Calculated properties

TlLaS2 (space group R-3m, #166), start: r²SCAN / GW (G₀W₀@r2SCAN) / theoretical Eg 2.94 eV
Ta3VRe4 (space group Im-3m, #229) / r²SCAN / net magnetic moment μ 0.00 μ_B/atom
HgV2O6 (space group Pbca, #61) / r²SCAN / electronic contribution to the dielectric constant from r2SCAN 6.17
Th3P4-type Th3As4, temperature: 600, bands: hse06, carriers: holes, doping: 19 / strained cells' levels (r2SCAN, without spin-orbit coupling) / DP constant for holes 2.9 eV
Li3MgPd4Be16 (space group P-43m, #215) / r²SCAN / K0 121 GPa
NaLi2BaYCd2Sb4 (space group P2_1/m, #11) / r²SCAN / theoretical Eg 0.54 eV
LuNbO3 (space group Ima2, #46) / r2SCAN with independent particles and HSE06's gap, where absorption reaches 1 per μm (remark: by direct transitions alone, 0.04 eV above the indirect gap) / optical absorption edge taken at α = 1 μm⁻¹ 2.25 eV
CaZr2O2N2 (space group R-3m, #166) / rev-vdW-DF2 / theoretical Eg 1.71 eV
ordered Cu2Cd0.5Zn0.5O4 (space group F-43m, #216) / r²SCAN / theoretical Eg 0.31 eV
Hg3SeS2(011) (space group Pnma, #62) / r2SCAN+rVV10 / surface energy σ 0.25 J m⁻²
Na4C4As (space group R-3m, #166) / r²SCAN (remark: the magnetic order is undecided) / net magnetic moment μ 0.05 μ_B/atom
CsAg3Hg2SnAs4Se12 (space group P1, #1) / HSE06 / theoretical direct gap Eg^dir 1.47 eV / theoretical Eg^SOC 1.44 eV
MgGa3 (space group Pm-3m, #221) / r²SCAN / density 5.46 g cm⁻³ / energy above the lowest-energy combination of other phases 79 meV atom⁻¹ / cohesive energy (E_coh) 2.60 eV per atom / Fermi-level density of states 0.30 per eV per atom
Sc2TaCo3 (space group Cmmm), gap: HSE06 / an index that was given by hand (remark: with an index that was given by hand) / mask's best-focus shift between two pitches 6.1 nm / layer thickness d (OD = 3, λ = 193 nm) 44 nm / dense-line contrast of the mask 94.4 % / n (film, λ = 193 nm) 2.00 / Im(ñ) of the film at 193 nm 2.39
GaSbHBr (space group P3m1, #156) / r2SCAN+rVV10 / ΔEf -0.27 eV per atom
Ba4Y3AgAl4O15 (space group P63mc) / r²SCAN / ΔEf -3.22 eV per atom